crystal	symmetry	case	theory	calculated band gap [eV]
MnSeTe	-	sheet	HSE06	0.00
ordered Ba2SbAs0.5P0.5Sn	Pm	1 + 1 superlattice	HSE06	0.21